DFT results

formula	case	functional	remark	result
loss of one O atom from adsorbed CO₂ to the Al/Sc-terminated Al₃Sc(111) surface, leaving CO* and O*	-	rev-vdW-DF2	not checked against measurements	ΔE_rxn (species adsorbed separately) -1.36 eV
loss of one H atom from adsorbed CHNH₂ to the surface, forming CNH₂* and H*, on Si-terminated NbSi₂(10-12)	-	r2SCAN+rVV10//rev-vdW-DF2	not checked against measurements; the surface itself rearranges	ΔE_rxn (species adsorbed separately) -0.05 eV
CH₂NH₂* → CH₂NH* + H* on Mo(321)	-	optB88-vdW//rev-vdW-DF2	not checked against measurements	ΔE_rxn (species adsorbed separately) -0.73 eV
the reaction CH2C(O)CHCHC(CC)CC* + O* → CH2C(O)CHCC(CC)CC* + OH* on Ru(10-11)	-	RPBE//rev-vdW-DF2	not checked against measurements	ΔE_rxn (species adsorbed separately) 0.85 eV
reaction Cu(hfac)2* → Cu(hfac)* + hfac* on Cu(111)	hfac: hexafluoroacetylacetonate	RPBE//rev-vdW-DF2	this method puts whole depositions too far uphill	ΔE_rxn (species adsorbed separately) -0.17 eV
surface decomposition of SiHF₃* to SiHF₂* + F* on the Si termination of tetragonal-phase MoSi₂(112)	-	r2SCAN+rVV10//rev-vdW-DF2	not checked against measurements	ΔE_rxn (species adsorbed separately) -0.88 eV
clean iridium (111) surface	reaction Ru(EtCp)2 → C14H17Ru* + H* (dissociative adsorption), 1.02 nm² supercell	rev-vdW-DF2//r2SCAN+rVV10	not checked against measurements; other bonds change too	energy of reaction, from isolated reactants to product -0.78 eV
bare W(110)	reaction Hf(NMe2)4 → Hf(NMe2)3* + NMe2* (Hf(NMe2)4 = tetrakis(dimethylamido)hafnium) at a full inhibitor layer of butyl(dimethylamino)dimethylsilane (bound by SiMe2(nBu)(NMe2) → SiC8H20N* + ½ H2; 2.0 per nm²), less one molecule per cell,, 1.48 nm² cell	rev-vdW-DF2//r2SCAN+rVV10	not checked against measurements	ΔEr for forming the adsorbed products from the non-interacting reactants -1.26 eV